Computed values

| compound | space group | case | theory | remark | result |
|---|---|---|---|---|---|
| tetragonal Ga1 Sc1 Zr1 | P4/nmm | - | SevenNet-l3i5 (machine-learned potential) | doubtful: it relaxed to a cell whose proportions differ from the given one's by over 8% | volume per atom 20.8 Å³/atom |
| trigonal C1 N4 Zr2 | P-3m1 | - | DFT-LDA | - | second-order elastic constant C13 124.2 GPa; second-order elastic constant C33 341.1 GPa; second-order elastic constant C44 10.51 GPa; ν_VRH 0.419; longitudinal wave velocity of the polycrystalline aggregate 6.693 km s⁻¹; polycrystalline transverse sound velocity 2.493 km s⁻¹ |
| rhombohedral Al4 As3 Ga1 N2 | R3m | - | PET-OMat-S (machine-learned potential) | - | volume per atom 17.9 Å³/atom |
| tetragonal Hg1 Mg3 O4 | P4/nmm | - | HSE | - | E_form -1.99 eV per atom |
| rhombohedral C2 Mg1 Mn1 O6 | R-3 | -1.5% biaxial strain in the (10-10) plane | GGA-PBEsol | - | largest atomic spin magnetic moment 4.315 μB; energy difference ΔE with respect to the unstrained lattice 2.673 meV/atom; average in-plane stress (tensile positive) -2.999 GPa |
| monoclinic K1 O2 Rb1 Tl2 | Cm | -1.6% biaxial strain in the (010) plane | PET-OMat-S+D3(BJ) (machine-learned potential) | - | volume per atom 24.0 Å³/atom |
| monoclinic Br3 Cl1 Hg1 Na2 | Cm | - | HSE | - | wavenumber of the lowest-lying optical phonon at the Brillouin zone centre (negative if imaginary) 10.41 1/cm |
| LaIrZn | P-6m2 | +2.4% uniaxial strain along [1-100], other dimensions held | r²SCAN+SOC | - | computed band-gap energy 0.00 eV |